DFT results

| formula | space group | theory | result |
|---|---|---|---|
| PtNi2Ta2 | P4/mbm, tetragonal | r2SCAN | worst-axis resistivity scaling figure of merit ρ0 × λ 26.4 ×10⁻¹⁶ Ω m² |
| BaNiPu2N4 | Cmcm | r2SCAN | worst-axis resistivity scaling figure of merit ρ0 × λ 337 ×10⁻¹⁶ Ω m²; spin polarization of the current 100 % |
| EuPd2Al3 | P6/mmm | r2SCAN | worst-axis resistivity scaling figure of merit ρ0 × λ 18.5 ×10⁻¹⁶ Ω m²; spin polarization of the current -32 % |
| Cu2Sb-type MnAlGe | P4/nmm | r2SCAN | worst-axis resistivity scaling figure of merit ρ0 × λ 20.7 ×10⁻¹⁶ Ω m²; spin polarization of the current 43 % |
| GaZn3Y3 | Imm2, orthorhombic | r2SCAN | worst-axis resistivity scaling figure of merit ρ0 × λ 34.7 ×10⁻¹⁶ Ω m²; spin polarization of the current 0.0 % |
| Ni6Nb6Ta | R-3m, rhombohedral | r2SCAN | worst-axis resistivity scaling figure of merit ρ0 × λ 17.0 ×10⁻¹⁶ Ω m²; spin polarization of the current 1 % |
| Ni3Ba4C5 | C2/m, monoclinic | r2SCAN | worst-axis resistivity scaling figure of merit ρ0 × λ 186 ×10⁻¹⁶ Ω m² |
| Zr6PdSn2 | P-62m | r2SCAN | worst-axis resistivity scaling figure of merit ρ0 × λ 39.4 ×10⁻¹⁶ Ω m² |